First-principles data

When an O atom (bonded to 3 Ga; 2.50 Å from the defect) at an O vacancy with two H 3.9 and 4.1 Å away (charge 0; as two H on metals; the missing O was bonded to 3 Ga; the metals nearest to the vacant site are Ga at 2.1 Å, Ga at 2.1 Å, Ga at 2.8 Å, Ga at 2.9 Å and Ga at 2.9 Å) in a-In-Ga-O (cation ratio In:Ga = 1:5) is calculated with r2SCAN (remark: such values missed their lab check; a learned potential made the glass; includes a lasting rearrangement of the glass), the quadrupole coupling C_Q of ¹⁷O is 5.51 MHz and the field-gradient asymmetry η is 0.64.